| Crystal | Space group | System | Method | Remark | Result |
|---|---|---|---|---|---|
| amorphous oxide of Ga and Zn in the atomic ratio 1:1 | - | Ga atom (bonded to 4 O; 3.64 Å from the defect) at an O vacancy (charge 0; the missing O was bonded to 4 Zn; nearest metals Zn at 1.8 Å, Zn at 1.8 Å, Zn at 1.9 Å, Zn at 3.0 Å and Ga at 3.3 Å) | r2SCAN | such values missed their lab check; a learned potential made the glass | C_Q(⁷¹Ga) 17.5 MHz; EFG asymmetry parameter η 0.48 |
| wurtzite aluminium nitride | - | As_Al, total magnetic moment 1 μB for q = +1 and 0 μB for q = 0 | HISS | one charge is never the lowest (negative U) | mass-weighted atomic displacement between the relaxed +1 and 0 charge states 4.48 amu^½ Å; peak atomic displacement for the +1/0 charge-state pair 0.85 angstrom |
| MgO | Fm-3m | Os on Mg's site, charge -1, spin 1/2, about D4h symmetry, nucleus: Mg with 6 O at 1.90 to 2.13 Å, 4.33 Å from the atom with the most spin, mean of 2 alike | DD-PBE0 on HSE06 geometries | - | ²⁵Mg nuclear quadrupole coupling constant -13.0 MHz; spin density integrated over the atom's Voronoi cell 0.010 electrons |
| α-cristobalite SiO2(101) with 4.9 single silanols per nm² | - | etch step (*CH2)SiF(CH3)2 + HCl(g) → *CH3 + SiClF(CH3)2(g) (HCl breaking the last Si-C back bond), 1.63 nm² cell | HSE06-D3(BJ)//r2SCAN+rVV10 with a ωB97M-V cluster correction | not checked against measurements | binding energy of the reactant to the surface (negative if bound) -0.40 eV; E(separated products) − E(separated reactants) -0.58 eV; reaction energy ΔEr (free reactants to adsorbed products, desorption excluded) -1.04 eV; desorption energy of the gas-phase product 0.46 eV |
| elemental silicon-I | - | Sr_Si, +1 charge state, spin 1/2, Sr relaxed off-center | HSE06 (partly with r2SCAN force constants) + T-matrix | not checked against measurements; leaves out scattering by the defect's spin or reorientation; rough, as its spin state depends on the k-points; rough, as an atom is too loosely held to be harmonic | minimum resonant phonon-scattering frequency, sharp or broad, from the phase shifts δ(ω) 1.1 THz |
| bare Ni(111) surface | - | ordered monolayer of the alcohol C10H5F17O (R-OH → RO* + ½ H2, R = 1H,1H,2H,2H-perfluorodecyl), surface density 2.75 molecules per nm², 1 in each cell | optB88-vdW on rev-vdW-DF2 geometries | not checked against measurements; uncertain by about 0.2 μB | adsorption-induced change in the spin magnetic moment of the ferromagnetic slab 0.0 μB per molecule |
| chlorinated monoclinic HfO2(-111) surface at a Cl coverage of 9.2 nm⁻² | - | reaction Hf(CH3COO)2* + Cl* + CH3COOH(g) → Hf(CH3COO)3* + HCl(g) at a top Hf atom (originally bonded to 4 O and 3 Cl), cell area 1.31 nm² | ωB97M-V//r2SCAN+rVV10 | not checked against measurements; includes the strain of a crowded layer; may include a rearrangement of the surface | ligand-uptake reaction energy -0.83 eV |
| F-terminated Si0.5Ge0.5(100)-(2×1) with one F per dimer atom | - | etch step F2(g) → F (on a further Ge and a further Ge) + F (on the site's own Ge), with the surface's Ge-Ge and Ge-F parted, and Ge-F formed (the first reaction of F2 near the Ge-Ge back bond of (*Ge)(*Si)GeF2; once the site has reacted with 1 F2), at a site with one Ge that starts bonded to F at 1.72, F at 1.78, Si at 2.40 and Ge at 2.43 Å, 1.22 nm² cell | r2SCAN+rVV10 | its k-points omit Γ, so the gap may be too wide; one random arrangement of the alloy | vacuum-aligned HOMO level of the starting slab -7.05 eV; pre-reaction lowest unoccupied energy level of the slab with respect to vacuum -5.56 eV |